First-principles data

Compound, Space group, Case, Functional, Remark, Result
Cs2Te3, No. 36, "V_Te, 8b site (0.25, 0.33, 0.85), under growth conditions most favorable to the defect", r2SCAN+rVV10 with HSE06 band edges, -, "E_f(q = +2, E_F = E_VBM) -0.06 eV; E_f(q = +1, E_F = E_VBM) 0.21 eV; E_f(q = 0, E_F = E_VBM) 0.62 eV; E_f(q = -2, E_F = E_VBM) 3.05 eV"
Li2In2SiSe6, #9, "Sm on the In site, site 4a at 0.34 0.07 0.01, in the growth that favours it most", r2SCAN+rVV10 with HSE06 band edges, -, "E_f(q = +1, E_F = E_VBM) 0.41 eV; E_f(q = 0, E_F = E_VBM) 0.66 eV"
Nb2SrO4, No. 57, "V_O, Wyckoff position 4d (0.49, 0.65, 0.25), growth conditions most favorable for the defect", r2SCAN with HSE06 band edges, -, "E_f(q = 0, E_F = E_VBM) 1.12 eV; E_f(q = -1, E_F = E_VBM) 2.49 eV; E_f(q = -2, E_F = E_VBM) 4.37 eV"
spinel MgY2S4, -, "Y_Mg, Δμ at the growth limit of lowest defect ΔH_f", r2SCAN with HSE06 band edges, further charges may be stable, "E_f(q = +1, E_F = E_VBM) -2.10 eV; E_f(q = 0, E_F = E_VBM) 0.63 eV"
AgCd2AlS4, I-42m, "Si on Al's site, in the growth that favours it most", r2SCAN with HSE06 band edges, -, "E_f(q = +1, E_F = E_VBM) -1.03 eV; E_f(q = 0, E_F = E_VBM) 1.40 eV"
CdAl4Sb4S, R3m, "Mg on Al's site, site 3a at 0 0 0.39, in the growth that favours it most", r2SCAN+rVV10 with HSE06 band edges, further charges may be stable, "E_f(q = 0, E_F = E_VBM) 1.89 eV; E_f(q = -1, E_F = E_VBM) 1.99 eV"
Ag2SiTe3, Cc, "Te vacancy, site 4a at 0.39 0.42 0.11, in the growth that favours it most", r2SCAN+rVV10 with HSE06 band edges, -, "E_f(q = 0, E_F = E_VBM) 1.11 eV; E_f(q = -1, E_F = E_VBM) 2.06 eV; E_f(q = -2, E_F = E_VBM) 3.32 eV; E_f(q = -3, E_F = E_VBM) 4.64 eV; E_f(q = -4, E_F = E_VBM) 5.74 eV"
IrS2, Pnma, "P on S's site, site 4c at 0.26 0.25 0.68, in the growth that favours it most", r2SCAN with HSE06 band edges, -, "E_f(q = 0, E_F = E_VBM) 0.95 eV; E_f(q = -1, E_F = E_VBM) 1.00 eV"